Calculated properties

Task: estimate the r2SCAN+rVV10//rev-vdW-DF2 result for the reaction BH₃* + Cl* → BH₂* + HCl* on Mo(110) precovered with 5.3 Cl per nm² (lateral cell area: 1.12 nm²) (remark: the same calculation in rev-vdW-DF2 missed its lab check on clean surfaces' barriers; the layer rearranges into a higher form than its reference, and a lower one may exist; an adsorbed state may be short-lived).
Answer: reverse activation barrier from the separately adsorbed products 0.38 eV

Q: What does optB88-vdW//rev-vdW-DF2 give for the splitting of adsorbed O₂ into 2 adsorbed oxygen atoms on the ruthenium (101̄5) surface carrying 5.9 C₂H₅ species per square nanometer (lateral cell area: 1.35 nm²) (remark: the same calculation in rev-vdW-DF2 missed its lab check on clean surfaces' barriers; the layer rearranges into a lower form than its reference; the layer has a lower arrangement that the search missed; the layer rearranges into a higher form than its reference, and a lower one may exist; the search may have missed a lower arrangement of the layer)?
A: The reverse activation barrier from the separately adsorbed products is 3.58 eV.